Calculated properties

Crystal & Symmetry & Method & Result \\
\hline
K3Y2NpS6 & C2/m & r2SCAN+rVV10 & separation of the two highest valence bands in the VBM spin channel 0.01 eV \\
Au$_3$Sn$_2$ & Fdd2 & DFT-r2SCAN & ρλ along the worst axis 20.5 ×10⁻¹⁶ Ω m² \\
C$_{14}$H$_{14}$CdCl$_2$N$_2$O$_4$ & P$\bar{1}$ & r2SCAN+rVV10 & formation energy -0.4 eV/atom \\
Cs$_2$FeCl$_4$ & I4/mmm & r2SCAN+U+rVV10 & distance between the nearest iron and chlorine atoms 2.45 Å; distance between the nearest cesium and chlorine atoms 3.47 Å \\
Rb$_3$NaNp$_3$S$_8$ & R$\bar{3}$m & DFT-HSE06 & computed bandgap energy 2.3 eV \\
NaErS$_2$ & R$\bar{3}$m & DFT-r2SCAN & electron effective mass in the ab plane 0.48 m_0; conduction-band effective mass along c 0.72 m_0 \\
AlPSe$_4$ & P$\bar{4}$2c & r2SCAN+rVV10 & B/G 2.00; speed of sound (longitudinal) 2.93 km/s; S-wave velocity V$_S$ 1.60 km/s; mean sound speed 1.79 km/s; θ$_D$ 176 K; amorphous limit of the lattice thermal conductivity 0.37 W/(m·K) \\
MnRh$_2$Pt & P4/mmm & DFT-r2SCAN & mean Bader effective charge Q$_B$ of Mn 1.00 e; mean Bader effective charge Q$_B$ of Rh -0.18 e; mean Bader effective charge Q$_B$ of Pt -0.63 e \\